DFT results

[LDA] IrO₃ (space group #182): atomic volume = 10.1 A^3/atom
[AM05] BiSc₂S (space group #12): atomic volume = 21.3 A^3/atom
[MACE-MPA-0 (machine-learned potential)] Ag₃Mg₂Sr (space group #191): elastic stiffness constant C44 = 20.36 GPa, Voigt-Reuss-Hill Poisson ratio ν_VRH = 0.285, polycrystalline P-wave velocity = 3.518 km s⁻¹, vt (polycrystal) = 1.930 km s⁻¹, θD from elastic constants = 223.3 K
[PBEsol+D3(BJ)] Li2CdSnS4 (space group I-42m), +3% biaxial strain in the (001) plane, other dimensions held: elastic strain energy = 12.02 meV/atom, mean in-plane stress (negative in compression) = 2.904 GPa
[HSE06] Al₃BN₂P₂ (space group #115), (001) in-plane biaxial strain of +2.4%: calculated direct gap Eg,dir = 1.444 eV, elastic strain energy = 10.51 meV/atom, mean in-plane stress (negative in compression) = 5.340 GPa
[r2SCAN] Sn₂Pb₂MgTe₅ (space group #44): ΔEf = -0.49 eV atom⁻¹
[PBEsol] MoWSiGe₃ (space group #8), +1% strain along [100], no Poisson relaxation: DOS near EF (about ±0.2 eV) = 0.221 states/eV per atom, elastic strain energy = 1.879 meV/atom, applied uniaxial stress (σ > 0 for tension) = 3.945 GPa
[HSE06] MoReB₂ (space group #38): calculated electronic band gap = 0.00 eV
[LDA] Mg4MoTeO10 (space group Amm2): calculated electronic band gap = 2.14 eV
[PBEsol] Mg5PdSn (space group P4/mmm): elastic stiffness constant C33 = 80.23 GPa, elastic stiffness constant C44 = 37.88 GPa, Voigt-Reuss-Hill Poisson ratio ν_VRH = 0.251, polycrystalline P-wave velocity = 4.971 km s⁻¹, vt (polycrystal) = 2.868 km s⁻¹, θD from elastic constants = 343.8 K
[PBEsol] VInO2 (space group R-3m): net magnetization = 0.42 μB/atom
[r2SCAN] InGa₂NSb₂ (space group #44): ΔEf = -0.12 eV atom⁻¹
[r2SCAN] La₄NAsSb₂ (space group #10) (remark: without LO-TO splitting): highest optical phonon frequency at Γ = 232 cm⁻¹
[PBEsol] Be2AsP7 (space group P1): ΔEf = -0.12 eV atom⁻¹
[PET-MAD-S 1.6 (machine-learned potential)] IrNbSi (space group #216), using the NbIrGe cell parameters (remark: without LO-TO splitting): highest optical phonon frequency at Γ = 276 cm⁻¹
[HSE06] PbSnLa₂O₂ (space group #99): atomic volume = 23.8 A^3/atom
[HSE03] Ag₂KSb (space group #225): calculated electronic band gap = 0.00 eV
[r2SCAN] GaPt₅P (space group #123), uniaxial strain ε = -1.5% along [110]: lattice parameter a = 3.890 Å, unit-cell edge length c = 6.927 Å, ρ_calc = 17.05 g/cc, average nearest-neighbour interatomic distance = 2.511 Å, d_min(Pt–first shell) = 2.426 Å, maximum distance from Pt to its first-shell neighbors = 2.800 Å; vs expt.: unstrained GaPt5P (tetragonal, P4/mmm): a = 3.897, c = 6.651 Å
[MACE-MPA-0 (machine-learned potential)] LaCsSe₂O₈ (space group #164): elastic stiffness constant C44 = 8.25 GPa, Voigt-Reuss-Hill Poisson ratio ν_VRH = 0.325, polycrystalline P-wave velocity = 3.349 km s⁻¹, vt (polycrystal) = 1.704 km s⁻¹, θD from elastic constants = 200.9 K
[PBEsol on HSE06 bands with spin–orbit coupling] In3GaN4 (space group I-42m), +1% biaxial strain in the (001) plane: electron mobility (directional average, 300 K) = 3627 cm²/(V s), mean electron mobility in the plane of strain at 300 K = 3663 cm²/(V s), hole mobility at 300 K averaged over x, y and z = 57.10 cm²/(V s), average hole drift mobility in the plane of strain at 300 K = 54.48 cm²/(V s)
[SCAN0] Na₂SiS₃ (space group #36): calculated electronic band gap = 5.12 eV
[HSE06] TaSi₅C₄Ge₂ (space group #156): DOS near EF (about ±0.4 eV) = 0.231 states/eV per atom
[BEEF-vdW] SnCu₂La₂ (space group #71): atomic volume = 24.5 A^3/atom
[SOGGA] ordered InAs₀.₈Sb₀.₂ (space group #119), uniaxial strain ε = +0.8% along [001]: lowest zone-center optical phonon frequency (negative if imaginary) = 32.79 cm⁻¹